trigonal TaSn<sub>3</sub>S<sub>2</sub>Se<sub>6</sub> in P3m1, #156 by LDA (remark: doubtful: it includes the strain energy of another functional's geometry) → formation energy -0.5 eV atom⁻¹
orthorhombic Cr<sub>2</sub>O (chromium oxide) in Pbcn, #60 by PBEsol+DMFT → largest paramagnetic-state d-shell local moment at long times 0.609 μB, maximum instantaneous local moment of a d shell 2.180 μB, quasiparticle mass enhancement factor m*/m<sub>b</sub> 1.680
Au2CuPbTe4 in I-42m by PBEsol → lowest optical-branch frequency at the BZ center (negative for an imaginary mode) 32.87 1/cm
cubic Ba<sub>2</sub>GaNbO<sub>6</sub> (barium gallium niobium oxide) in Fm-3m, #225 by DD-r2SCANH → theoretical minimum direct band gap 5.555 eV